First-principles data

Q: What does CCSD(T)//ωB97X-D3(BJ) give for gaseous Me2SO2 (name: dimethyl sulfone) (remark: not checked against measurements; the ion is at best metastable; a dipole-bound anion wouldn't show in this basis)?
A: The adiabatic electron affinity (the anion is in loosely held pieces) is -0.40 eV.

Q: What does ωB97M-V//ωB97X-D3(BJ) give for gaseous SiH3NH (remark: not checked against measurements)?
A: The adiabatic electron affinity is 1.99 eV.

Task: estimate the PBE0-D3(BJ)//ωB97X-D3(BJ) result for gaseous Ir(thd) (name: (2,2,6,6-tetramethyl-3,5-heptanedionato)iridium) (remark: not checked against measurements; a ground state's spin is unsure).
Answer: adiabatic electron affinity 0.64 eV

Q: What does ωB97M-V//ωB97X-D3(BJ) give for gaseous TaCl2(NEtMe) (name: dichloro(ethylmethylamido)tantalum) (remark: not checked against measurements; a ground state's spin is unsure; spin-contaminated)?
A: The adiabatic electron affinity is 0.81 eV.

Q: What does B2GP-PLYP-D3(BJ)//ωB97X-D3(BJ) give for gaseous HfCp2 (name: bis(cyclopentadienyl)hafnium) (remark: not checked against measurements; a ground state's spin is unsure; more diffuse functions might bind the anion more)?
A: The adiabatic electron affinity is 0.19 eV.

Q: What does ωB97M-V//ωB97X-D3(BJ) give for gaseous SiHBr2I (name: dibromoiodosilane) (remark: not checked against measurements)?
A: The adiabatic electron affinity is 1.16 eV and the anion vertical detachment energy is 2.69 eV.

Q: What does CCSD(T)//ωB97X-D3(BJ) give for gaseous OsCp (name: (cyclopentadienyl)osmium) (remark: not checked against measurements; a structure keeps a stray imaginary mode; a ground state's spin is unsure)?
A: The adiabatic electron affinity is 0.74 eV.

Task: estimate the B2GP-PLYP-D3(BJ)//ωB97X-D3(BJ) result for gaseous MoMeF (name: fluoro(methyl)molybdenum) (remark: not checked against measurements; a ground state's spin is unsure).
Answer: adiabatic electron affinity 0.95 eV and anion vertical detachment energy 1.90 eV

Task: estimate the ωB97M-V//ωB97X-D3(BJ) result for gaseous InBr2(SMe2) (name: dibromo(dimethyl sulfide)indium) (remark: not checked against measurements).
Answer: adiabatic electron affinity 2.88 eV

Task: estimate the ωB97M-V//ωB97X-D3(BJ) result for gaseous MoF2(OH) (name: difluoro(hydroxo)molybdenum) (remark: not checked against measurements; a ground state's spin is unsure).
Answer: adiabatic electron affinity 0.97 eV and anion vertical detachment energy 1.07 eV

Task: estimate the r2SCAN-D4//ωB97X-D3(BJ) result for gaseous NEtMe (name: ethylmethylaminyl radical) (remark: this method's mean absolute error is over its lab check's limit).
Answer: adiabatic electron affinity 0.50 eV

Q: What does r2SCAN-D4//ωB97X-D3(BJ) give for gaseous SbCl2 (name: antimony dichloride) (remark: not checked against measurements; a ground state's spin is unsure)?
A: The adiabatic electron affinity is 1.73 eV and the anion vertical detachment energy is 1.82 eV.